Computed values

an extra W atom in organosilicate glass (SiCOH) with one methyl group to three Si, charge 0, mean over cells | DD-PBE0 on r²SCAN geometries (remark: not checked against measurements; the glass is a bond-switching model; an electronic state is unsure; a saddle is unconfirmed; a lower path may be missing) | Em (10 Å, from lowest-energy site) 3.81 eV
one excess Ag atom in hydrogenated a-SiCN at 39 at.% H, net charge +1, mean of the cells | r2SCAN meta-GGA (remark: not checked against measurements; the glass is a bond-switching model) | Em (10 Å, from lowest-energy site) 1.14 eV